DFT results

| formula | symmetry | system | theory | surface energy σ [J/m^2] |
|---|---|---|---|---|
| (100)-oriented Hf$_{2}$Ge surface | I4/mcm | Hf termination above Ge | DFT (r2SCAN) | 2.6 |
| erbium copper iron oxide ErCu3Fe4O12 | Im-3 | (100) face, top layer a half layer of Fe, then 2 O | r2SCAN+U | 1.8 |
| (110)-oriented half-Heusler MnPtSn surface | - | MnPtSn termination above MnPtSn | DFT (r2SCAN) | 1.2 |
| (100)-oriented La$_{5}$Zn$_{2}$Sn surface | I4/mcm | 2 La termination above Zn | DFT (r2SCAN) | 0.8 |
| (110)-oriented NaCl-type mercury(II) selenide surface | - | a half-occupied layer of HgSe termination above HgSe | DFT (r2SCAN) | 0.3 |
| (110)-oriented cubic barium metastannate surface | - | a half-occupied layer of O termination above BaSnO | DFT (r2SCAN) | 1.4 |
| (0001)-oriented Ti$_{3}$Ni$_{4}$Zn surface | R$\bar{3}$m | a half-occupied layer of Zn termination above Ni | DFT (r2SCAN) | 1.8 |
| clinoenstatite (magnesium metasilicate) | - | (010) face, a half-occupied layer of O termination above MgO | DFT (r2SCAN) | 1.2 |
| (10$\bar{1}$2)-oriented SrMgCoF$_{6}$ surface | P$\bar{3}$1c | 2 F termination above 2 F and MgCo | r2SCAN+U | 0.6 |
| (10$\bar{1}$4)-oriented KSmS$_{2}$ surface | R$\bar{3}$m | S termination above KSm | r2SCAN+rVV10 | 0.6 |
| (001)-oriented ZrCuGe surface | Pnma | Cu termination above Ge | DFT (r2SCAN) | 1.8 |
| Mg2VRh5B2 | P4/mbm | (110) surface, ending in half a plane of V over MgRh2 | DFT (r2SCAN) | 2.2 |